Simulation summary

According to LC-ωPBE-D3(BJ)/SMD//B3LYP-D4 with no outer waters, the aqueous conversion of [In(C2H3O2)3(H2O)3] (octahedral, singlet, ligand bound by 3 carboxyl O) to [In(C2H3O2)3(H2O)] (capped trigonal prismatic, singlet, ligand bound by 6 carboxyl O) (balanced by liquid water; ligand, in any protonation state: acetate) (remark: not checked against measurements) has a standard Gibbs energy change at 25 °C of -10.2 kJ/mol.